1. Al3Ge2RhY3 (No. 189): PET-OMat-S (machine-learned potential) energy of formation -0.89 eV/atom